Calculated properties

bare Ru(0001) surface, band of the C-C stretch of CH bonded to two C and Ru (the 3rd highest in wavenumber of 4 such; one mode per cell) at the reacting site after the step RuCp2 → C10H9Ru* + H* (RuCp2 dissociates at a C-H bond of a ring), in-plane cell area of 1.0 nm²; GGA-PBEsol (remark: such values missed their lab check in r2SCAN+rVV10; the product may have lower forms); band position (harmonic approximation): 1111 cm⁻¹
H3PO4-induced splitting of the Si–N bond in a water-solvated silicon nitride cluster (SiF3-NHSiH3), associative attack at 1 molar etchant, with 2 more water molecules included explicitly; ωB97M-V/C-PCM//B3LYP-D4 (remark: this method missed its lab check; no saddle was found, so a constrained structure stands in for it); TS3 free energy vs. free reactants (Si-N bond rupture, 25 °C): 20.5 kJ mol⁻¹
gas-phase reaction WOF4 + CH3CH2OH → WO(CH3CH2O)F3 + HF; transition-state theory with Eckart tunneling on ωB97M-V//ωB97X-D3(BJ) (remark: this method missed its lab check on rates; overstated, as the saddle lies below the reactants); log10 rate constant (cm3 molecule-1 s-1, 100 °C, high-P limit): -14.1; log10 rate constant (cm3 molecule-1 s-1, 200 °C, high-P limit): -14.2; log10 rate constant (cm3 molecule-1 s-1, 300 °C, high-P limit): -14.3; log10 rate constant (cm3 molecule-1 s-1, 400 °C, high-P limit): -14.3
diamond (Fd-3m) with As on 1.56% of the C sites (2.8×10²¹ cm⁻³), periodic array of neutral dopants, at the undoped r2SCAN lattice, no spin-orbit coupling; r²SCAN (remark: not checked against measurements; the Fermi level is uncertain); Fermi level relative to the conduction band minimum: 0.403 eV
Co interstitial defect in hydrogenated amorphous silicon nitride with excess Si (SiN:H, 13 at.% H), cell average, taking the minimum-energy configuration from each cell; HSE06 on r2SCAN geometries (remark: not checked against measurements; the glass is a bond-switching model; charge or spin leaves the guest in some cells; this method may prefer other sites; an electronic state is unsure; inside a band); E(2+/3+) - E_VBM: -0.29 eV
amorphous form of Ga2O3, O atom (of a hydroxyl; neighbours Ga at 1.90 Å (which has 5 O), Ga at 2.04 Å (6 O); H at 1.000 Å; 1.0 Å from the defect) at interstitial H (charge -1; as a hydroxyl; nearest metals Ga at 2.4 Å, Ga at 2.4 Å, Ga at 2.6 Å, Ga at 2.6 Å and Ga at 2.6 Å); LAK on r2SCAN geometries (remark: such values missed their lab check; a learned potential made the glass; metals trap two of the electrons; includes a lasting rearrangement of the glass); ¹⁷O C_Q: -4.14 MHz; η (EFG): 0.29
clean (110) facet of rutile SnO2, band of the antisymmetric Sn-O stretch of O bonded to Mo and three Sn (mixed with the Sn-O stretch of O bonded to Mo and Sn; the lower in wavenumber of 2 such; one mode per cell) at the reacting site after the step MoO2Cl2 → MoO2Cl* + Cl*, in-plane cell area of 1.3 nm²; rev-vdW-DF2 (remark: such values missed their lab check in r2SCAN+rVV10; the product may have lower forms); band position (harmonic approximation): 515 cm⁻¹
the aqueous reaction Br2 + GeH2(GeH3)2 → GeH3Br + GeH2Br(GeH3), undissociated molecules at 1 mol/L in pure water, no explicit solvent; PBE0-D3(BJ)/SMD//B3LYP-D4 (remark: checked against only a few measurements); free energy of reaction ΔG_r (T = 25 °C): -233.3 kJ mol⁻¹
Cl-covered Rh(111) at a coverage of 1.3 Cl atoms/nm², starting from the clean surface, removal of one surface atom as Rh(g), surface area of 0.75 nm² per cell; RPBE//r2SCAN+rVV10 (remark: not checked against measurements; an upper bound; its electronic state is in doubt; r2SCAN+rVV10's magnetism here may be an artefact); removal energy at the easiest site found, with any ligands taken from the surface: 5.88 eV
Ti2AlC in P63/mmc, No. 194, Pt_Al; PBEsol on r2SCAN geometries (remark: not checked against measurements); Pt impurity formation energy, referenced to bulk Pt and bulk Al: -0.13 eV
a-InGaZnO (In:Ga:Zn = 2:1:3), O atom (bonded to 4 Zn; 2.40 Å from the defect) at interstitial H (charge -1; as H on metal; nearest metals Zn at 1.6 Å, In at 1.9 Å, Zn at 2.4 Å, Zn at 2.5 Å and Ga at 2.9 Å); r²SCAN (remark: such values missed their lab check; a learned potential made the glass; usually not the lowest form at this charge); ¹⁷O C_Q: -3.16 MHz; η (EFG): 0.17
H-terminated Si0.5Ge0.5(100)-(2×1) with one H per dimer atom, etch step (*Ge)GeH3 + *Ge-H → *Ge + *Ge + GeH4(g) (GeH4 leaving, with a neighbour's H; once the site has reacted with 2 H2), simulation cell of 1.22 nm²; HSE06-D3(BJ)//r2SCAN+rVV10 (remark: r2SCAN+rVV10 missed its lab check on desorption; may include the relief of strain in an etched pit; one random arrangement of the alloy); reaction energy for infinitely separated products: 1.61 eV; desorption energy of the gas-phase product: 0.38 eV
the aqueous cleavage of the Si-O bond of SiF3-OPO(OH)2 (a cluster model of phosphosilicate glass) by HF with H3O⁺, 3 further explicit waters, etchant at 1 mol/L, its parts already together, associative path; ωB97M-V/SMD//B3LYP-D4 (remark: this method missed its lab check); ΔG of the first intermediate (adduct) vs. separated reactants at 25 °C: -32.1 kJ mol⁻¹
an extra Si atom in amorphous Ni55W45, relaxed from the largest voids, mean over sites; RPBE on r2SCAN geometries (remark: the same calculation in r2SCAN missed its lab check; a learned potential made the glass; single hops understate the barrier to diffusion); smallest single-jump activation barrier: 1.36 eV
reaction C2H6* → 2 CH3* on Sc/Si-terminated ScSi(010) (axes c < a < b); RPBE//rev-vdW-DF2 (remark: not checked against measurements); reaction energy for separately adsorbed reactants and products: 0.06 eV
WF6 adsorbed on AlN(0001), with OH on three in four of the top Al atoms and H2O on the rest, coverage 1.00 per nm², intact; r2SCAN+rVV10 (remark: the slab has an unscreened polarization field; the surface is metastable, as it has a lower form; a bond of the surface opens); Bader charge on the adsorbate (net, positive for electron loss): -0.49 e; vacuum-level change caused by the adsorbate: 1.42 eV
indium zinc oxide (amorphous, 1 In per 2 Zn), O atom (bonded to 3 In and 1 Zn at 2.02 to 2.26 Å), melt-quench model no. 3, without defects; HSE06 on r2SCAN geometries (remark: such values missed their lab check; a learned potential made the glass); ¹⁷O C_Q: -2.79 MHz
pristine Ti(0001), ordered monolayer of the carboxylic acid C5H10O2 (R-COOH → RCOO* + ½ H2, R = butyl), molecules packed at 4.49 per nm², 1 to a cell; rev-vdW-DF2 (remark: not checked against measurements; r2SCAN+rVV10's magnetism here may be an artefact; a carboxylate has bent over, and binds through its carbon too; without spin, though the layer may be magnetic); SAM formation energy per molecule vs the unfunctionalized surface and gas-phase precursor (negative if exothermic): -5.15 eV; SAM formation energy per area vs the unfunctionalized surface and gas-phase precursor (favorable when negative): -23.1 eV/nm²
hydroxylated α-cristobalite SiO2(101) (single silanols, 4.9 OH/nm²), band of the Si-O stretch of O bonded to Hf and Si (mixed with the Hf-O stretch of O bonded to Hf and Si; motion of the slab's own bonds; one mode per cell) at the reacting site after the step O-Hf(C5H5)(OH)2* + H2O → O-Hf(OH)3* + CpH (earlier: HfCp(NMe2)3 binds at O-H and loses NMe2 as HNMe2, then H2O replaces the grafted group's NMe2 with OH, releasing HNMe2 (twice)), in-plane cell area of 1.6 nm²; r2SCAN+rVV10 (remark: not checked against measurements; the product may have lower forms); IR band intensity per simulation cell (electric field along the surface normal): 190 km/mol
indium zinc oxide (amorphous, 1 In per 1 Zn), Zn atom (neighbours O at 1.93, 2.00, 2.01 and 2.05 Å; nearest metal Zn at 3.02 Å), melt-quench model no. 6, without defects; HSE06 ΔSCF on r2SCAN geometries (remark: not checked against measurements; a learned potential made the glass); Zn 2p chemical shift in binding energy, referenced to the average of all Zn sites in the defect-free film: 0.24 eV
BP (F-43m) with Sn on 3.12% of the B sites (1.3×10²¹ cm⁻³), periodic array of neutral dopants, at the undoped r2SCAN lattice, no spin-orbit coupling; TASK on r2SCAN geometries (remark: not checked against measurements); band velocity at the Fermi surface normalized to the undoped band's (corrected for the dopant array's band folding): 1; Bloch character of the unfolded band at the Fermi energy: 77 %; tin admixture in the band at the Fermi energy: 6.4 %; projected weight of the undoped band on the atom to be replaced, at the Fermi surface: 1.2 %
Ru2Al3 in I4/mmm, Cr migration by the vacancy mechanism, on Al's site, paired with a vacancy of Al; r²SCAN; QTAIM charge of Cr in the ground-state configuration: 0.57 e; magnetic moment of Cr in the lowest-energy state: 2.14 Bohr magnetons; ground-state relaxation volume: -6.8 Å³; minimum Cr-Ru distance in the ground state: 2.44 angstrom; minimum Cr-Al distance in the ground state: 2.66 angstrom
CoAl in Pm-3m, No. 221, freestanding nanowire (growth direction [100], diameter 2.11 nm), 88 atoms/cell, cell formula Al44Co44; RPBE on rescaled PBEsol geometries (remark: not checked against measurements); energy per atom relative to the bulk crystal at 0 K: 0.314 eV/atom; excess energy per unit nominal surface area at 0 K: 2.28 J/m2
RuSi in Pm-3m, No. 221, vacancy-assisted Ge migration, Si-site substitutional–vacancy pair, vacancy also on the Si site; RPBE on r2SCAN geometries (remark: not checked against measurements; activation energies built on it missed their lab check); activation energy for migration in three dimensions: 1.76 eV; highest transition-state energy among the impurity hops, referenced to the ground-state impurity–vacancy complex: 1.71 eV